Simulation summary

Si-terminated IrSi(011) slab (axes b < a < c) carrying adsorbed HCHO
functional: RPBE//rev-vdW-DF2
remark: the same calculation in rev-vdW-DF2 missed its lab check on binding energies
harmonic ΔG<sub>ads</sub> at 200 °C, 10 Pa: 0.16 eV
harmonic ΔG<sub>ads</sub> at 300 °C, 10 Pa: 0.42 eV
harmonic ΔG<sub>ads</sub> at 400 °C, 10 Pa: 0.68 eV

antipolar o-ZrO<sub>2</sub> (Pbca) with Ce substituted at 6.25% of the cation sites, clamped to the polar phase's (001) plane at -1% biaxial strain, in its own lowest orientation, one quasi-random Zr30Ce2O64 cell
functional: r2SCAN+rVV10
average effective coordination number of Ce: 6.8
mean bond length around Ce: 2.260 Å
average effective coordination number of Zr: 6.8
mean bond length around Zr: 2.146 Å
average effective coordination number of O: 3.4
mean bond length around O: 2.149 Å

α-Al2O3 (R-3c), interstitial Al, in its lowest form at each charge
functional: HSE06
remark: not checked against measurements
change in charged-state formation energy at E<sub>F</sub> = VBM, q = +1, hydrostatic ΔV/V = -1.5%: 523 meV
change in charged-state formation energy at E<sub>F</sub> = VBM, q = +1, hydrostatic ΔV/V = +1.5%: -513 meV
ΔE<sub>form</sub> (-2% biaxial strain, (001) plane, q = +1, E<sub>F</sub> at VBM): 969 meV
ΔE<sub>form</sub> (+2% biaxial strain, (001) plane, q = +1, E<sub>F</sub> at VBM): -720 meV
ΔE<sub>f</sub> (q = +1, E<sub>F</sub> = E<sub>VBM</sub>) at -1% strain under uniaxial stress along [100]: 161 meV
ΔE<sub>f</sub> (q = +1, E<sub>F</sub> = E<sub>VBM</sub>) at +1% strain under uniaxial stress along [100]: -140 meV

amorphous Ta<sub>2</sub>O<sub>5</sub> with 4.7 OH/nm², reaction O-H* + MoO2Cl2 → O-MoO2Cl* + HCl at a full inhibitor layer of bis(dimethylamino)dimethylsilane (bound by SiMe2(NMe2)2 + H* → SiC4H12N* + C2H7N; 3.1 per nm²), 1.27 nm² cell, gas at 10 Pa
functional: transition-state theory on optB88-vdW//r2SCAN+rVV10
remark: not checked against measurements; an unconfirmed saddle; one patch of a glass that a learned potential made; the slab has a lower form; with estimated vibrations
Arrhenius activation energy for reaction from the adsorbed state (400 °C): 1.45 eV
base-10 logarithm of the unimolecular rate constant from the adsorbed state in s⁻¹ at 400 °C: 2.3
log10(k<sub>rev</sub>/s⁻¹) at 400 °C: 12.5
log10 of the probability of reaction per gas-surface collision at 400 °C: -9.0

gas-phase dissociative ionization e⁻ + SnH2Me2 → SnHMe2 + H⁺ + 2 e⁻
functional: r2SCAN-D4//ωB97X-D3(BJ)
remark: not checked against measurements
thermodynamic threshold energy at 0 K: 16.72 eV

O-terminated TiN(111) with 1 ML O on the sites of the next N layer and H on 1/3 of the O atoms, bis(ethylcyclopentadienyl)ruthenium adsorbed on a full inhibitor layer of trimethoxy(propyl)silane (bound by Si(nPr)(OMe)3 + H* → SiC5H13O2* + CH4O; 1.8 per nm²), 1.62 nm² cell
functional: r2SCAN+rVV10
remark: not checked against measurements
adsorption energy for molecular (undissociated) adsorption, negative if favourable: -0.84 eV

MoSi2 (I4/mmm), Na on Si's site
functional: optB86b-vdW on r2SCAN geometries
remark: not checked against measurements; may not be converged with the cell's size
defect formation energy of dissolved Na, chemical potentials fixed by bulk Na and bulk Si: 3.18 eV

W (Pm-3n), Co impurity
functional: optB86b-vdW on r2SCAN geometries
remark: the same calculation in r2SCAN missed its lab check
equilibrium activation enthalpy of interstitial diffusion, with its most stable site as the zero of energy: 4.51 eV

*MoO<sub>2</sub>Cl<sub>2</sub> + *B → *MoO<sub>2</sub>Cl + *BCl on Mo(111)
functional: harmonic transition-state theory on optB88-vdW//rev-vdW-DF2
remark: the same calculation in rev-vdW-DF2 missed its lab check on barriers; the barrier may be too low, as DFT didn't follow the whole path
log10(k<sub>f</sub>/s⁻¹) at 200 °C, per site at unit coverages: 4.0
log10(k<sub>f</sub>/s⁻¹) at 300 °C, per site at unit coverages: 5.6
log10(k<sub>f</sub>/s⁻¹) at 400 °C, per site at unit coverages: 6.6
log10 of the reverse rate coefficient in s⁻¹ per surface site at 300 °C, for unit coverages of the reacting species: 6.9

α-PbO2-type TiO2 with 4 Mg for Ti and 8 Ta for Ti in 12 formula units, lowest arrangement found, stress-free, space group P-1
functional: r2SCAN+rVV10
remark: not checked against measurements; the α-PbO2-type cell's phonons weren't tested
shortest crystallographic axis length: 4.689 Å
intermediate lattice parameter: 5.059 Å
longest unit-cell edge: 5.660 Å
volume per formula unit: 33.56 Å³
Δr<sub>max</sub> from ideal atomic positions: 0.15 Å

gaseous TiEtCl2, name: dichloro(ethyl)titanium
functional: ωB97X-D3(BJ)
zero-point energy correction: 1.791 eV

(001) face of silicon (2×1 structure, rest of the surface covered with H), band of the antisymmetric stretch of H bonded to B and Si (mixed with the symmetric stretch of H bonded to B and Si; one mode per cell) at the reacting site after the step B2H6(g) → BH3* + BH3(g) (at the two atoms of one dimer (bare Si and bare Si)), 2.4 nm² cell
functional: PBEsol
remark: the product may have lower forms
ν̃_harm: 1407 cm-1